Calculated properties

| crystal | space group | method | remark | result |
|---|---|---|---|---|
| thiospinel Ni2CoS4 | No. 227 | r2SCAN meta-GGA | - | optical dielectric constant (real part, 633 nm) 4.0; absorptive part ε2 of the complex permittivity for 633 nm light 16 |
| LiRaPo2 | P4/nmm | r²SCAN+rVV10 | - | average Bader charge of Li 0.87 e; average Bader charge of Ra 1.37 e; average Bader charge of Po -1.12 e |
| Ag3CdF6 | P21/c | r2SCAN meta-GGA | - | largest local spin moment inside an integration sphere 0.51 μB; energy of the lowest competing magnetic order relative to the lowest altermagnetic order -5.0 meV per magnetic atom |
| orthorhombic ZrAuGaSn | No. 47 | r2SCAN meta-GGA | - | Zr 4d partial density of states at the Fermi level per eV per Zr atom 0.73; Au 5d partial density of states at the Fermi level per eV per Au atom 0.10; Ga 4s partial density of states at the Fermi level per eV per Ga atom 0.073; Ga 4p partial density of states at the Fermi level per eV per Ga atom 0.19; Sn 5s partial density of states at the Fermi level per eV per Sn atom 0.040; Sn 5p partial density of states at the Fermi level per eV per Sn atom 0.28 |
| orthorhombic InAlSeS2 | No. 36 | r²SCAN + spin-orbit coupling | - | spin splitting ΔEVB 2 meV; spin-orbit-induced spin splitting in the conduction band 0.00 meV |
| orthorhombic tungsten dioxydifluoride (WO2F2) | No. 26 | r²SCAN+rVV10 | - | cohesive energy including spin-orbit coupling 5.67 eV atom⁻¹ |
| tetragonal FeAl2B2 | No. 127 | r2SCAN meta-GGA | - | unscreened Drude plasma energy 4.00 eV; unscreened plasma energy (minimum over polarisation directions) 3.57 eV; lowest plasmon energy 22.25 eV; fraction of incident sunlight absorbed by an opaque specimen 53 %; daylight transmittance of a 10 nm film 31 %; width of the hyperbolic region 0.00 eV |
| YAl3N4 | Cm | r2SCAN meta-GGA | - | electron effective mass 0.30 mₑ |
| CaAu6Zn4 | P-6m2 | r2SCAN meta-GGA | - | ρ × λ (worst axis) 14.5 ×10⁻¹⁶ Ω m² |
| tetragonal Mg2Ir5GeB2 | No. 127 | r2SCAN meta-GGA | metallic, and in good metals electrons carry most of the heat | B/G ratio 2.15; longitudinal sound velocity vL 5.29 km s⁻¹; shear wave velocity 2.83 km s⁻¹; mean acoustic wave velocity 3.16 km s⁻¹; TD 401 K; minimum lattice thermal conductivity 1.1 W/(m·K) |
| triclinic BaGeB2Se6 | No. 1 | r2SCAN meta-GGA | - | stiffness matrix element C45 4.6 GPa; stiffness matrix element C46 5.6 GPa; stiffness matrix element C56 0.9 GPa |
| orthorhombic PdCu2Ag | No. 65 | r2SCAN meta-GGA | - | formation enthalpy -0.03 eV atom⁻¹ |